Crystal  Case  Theory  Remark  Result
SiH2Cl adspecies on the Si termination of Mo5Si3(110)  -  rev-vdW-DF2  this method missed its lab check; some starts fell apart, so it may be short-lived  formation energy (gas-phase references: SiH4, HCl, H2) -2.26 eV
amorphous InGaZnO4 with one O atom replaced by F  at an O site originally bonded to Ga at 1.83 Å, In at 2.11 Å, In at 2.18 Å, In at 2.27 Å, Fermi level at the conduction band minimum, against ½F2 and ½O2  DD-PBE0  a learned potential made the glass; not checked against measurements; one site in one model; includes a lasting rearrangement of the glass  energy of formation for charge state -1 0.70 eV